Simulation summary

With r2SCAN molecular dynamics, we obtain for a recoiling O atom in InGaZnO4 (layered, Ga/Zn-ordered structure, axes b < a < c, bonded to 3 In and 1 Zn, 182-atom cell at 0 K, kicked about 3° off [010], 43° from pointing at a bonded neighbour, on a line that passes 0.2 Å from the O atom 3.3 Å ahead, one trajectory after a recoil of 14.3 eV) (remark: may be off, as a trajectory didn't conserve energy well) a closest In-In approach in the cell of 3.12 Å, a closest In-O approach in the cell of 1.66 Å, a closest In-Zn approach in the cell of 3.19 Å, a closest O-O approach in the cell of 1.29 Å, a closest O-Zn approach in the cell of 1.72 Å and a closest Zn-Zn approach in the cell of 2.98 Å.